germanium-silicon-selenium glass (50 at.% Ge, 14 at.% Si and 36 at.% Se)
functional: r2SCAN+rVV10
remark: a learned potential made the glass; this method failed its lab check; its conductivities tend to be low
Allen–Feldman thermal conductivity κ_AF at T = 100 K: 0.205 W/m·K
Allen–Feldman thermal conductivity κ_AF at T = 150 K: 0.223 W/m·K
Allen–Feldman thermal conductivity κ_AF at T = 200 K: 0.232 W/m·K
Allen–Feldman thermal conductivity κ_AF at T = 250 K: 0.236 W/m·K
Allen–Feldman thermal conductivity κ_AF at T = 400 K: 0.240 W/m·K
Allen–Feldman thermal conductivity κ_AF at T = 500 K: 0.242 W/m·K

amorphous Si2N2O, Fe on Si's site, mean over sites, Fermi level at the valence band's top, against bcc Fe and Si
functional: r²SCAN
remark: the same calculation in HSE06 failed its lab check in oxides; a learned potential made the glass
formation energy of the defect with charge +1: 4.88 eV
formation energy of the defect with charge 0: 4.68 eV
formation energy of the defect with charge -1: 5.40 eV
formation energy of the defect with charge -2: 8.10 eV

Ta17.5Bi15.5O67 glass
functional: r2SCAN+rVV10
remark: a learned potential made the glass
dielectric constant (electronic part): 4.82
static relative permittivity: 28.2

tin-germanium-selenium glass (14 at.% Sn, 28 at.% Ge and 58 at.% Se)
functional: r2SCAN with HSE06's shift
remark: a learned potential made the glass; this method failed a lab check: Tauc gap, between like materials
computed optical gap E_opt from Tauc extrapolation: 1.279 eV

Si38Zr2.9O14.2N45 glass
functional: r2SCAN+rVV10
remark: a learned potential made the glass; this method failed its lab check; its conductivities tend to be low
κ_AF(300 K): 1.18 W/m·K
α(300 K): 0.578 mm²/s

Hf22.8Al7.6Zr4.2O65.4 glass
functional: r2SCAN+rVV10
remark: a learned potential made the glass
density: 7.817 g/cm³
Young modulus: 142.616 GPa
average cation CN: 5.952
average bond length: 2.052 Å
formation energy relative to the pure elements: -3.608 eV atom⁻¹

germanium-tellurium-sulfur glass (46 at.% Ge, 14 at.% Te and 40 at.% S)
functional: r2SCAN+rVV10
remark: a learned potential made the glass
density: 4.09 g/cm³

glassy Ca7Ti3
functional: r²SCAN
remark: a learned potential made the glass; the alloy has partly unmixed
specific heat capacity in the harmonic approximation at 500 K: 0.579 J g⁻¹ K⁻¹
specific heat capacity in the harmonic approximation at 600 K: 0.582 J g⁻¹ K⁻¹

amorphous Hf55Sr29Al16 oxide
functional: r²SCAN
remark: a learned potential made the glass
static relative permittivity: 14.666

Zn22.4Si7.7In6.9W3.7O59.3 glass
functional: r2SCAN with HSE06's shift
remark: a learned potential made the glass
computed optical gap E_opt from Tauc extrapolation: 3.519 eV
n(633 nm): 1.919

indium-germanium-selenium glass (5 at.% In, 36 at.% Ge and 59 at.% Se)
functional: r2SCAN+rVV10
remark: a learned potential made the glass; this method failed its lab check; its conductivities tend to be low
Allen–Feldman thermal conductivity κ_AF at T = 600 K: 0.181 W/m·K

Hf28.2Al6.2O65.6 glass
functional: r²SCAN
remark: a learned potential made the glass
static relative permittivity: 17.522